DFT results

Within DFT-LDA, the (112) surface of Zr₂NiGe₂ (space group C2/m) (spin polarisation off) is found to have a work function φ of 4.59 eV.

Within DFT (r2SCAN), the (130) surface of Zr₃CdO (space group Cmcm) is found to have an adsorption energy E_ads of H at the r2SCAN level of -1.20 eV.